## pristine monoclinic ZrO2(-111), surface Zr atom (bonded to 6 O, and to Cl of the adsorbate; 1.3 Å below the adsorbate-free surface's top heavy atom; one of 4 alike) beside reacted SiCl4 (split into Cl3Si (on O and Zr) and Cl (on Zr)), θ = 0.75 nm⁻²
r2SCAN on r2SCAN+rVV10 geometries results
remark: other products may be lower
Q_Bader of Zr (ground state): 2.63 e
Zr Bader charge (core-hole state, incl. hole charge): 2.65 e
range (max − min) of Zr 3d5/2 shifts over like atoms in the initial-state approximation: 0.37 eV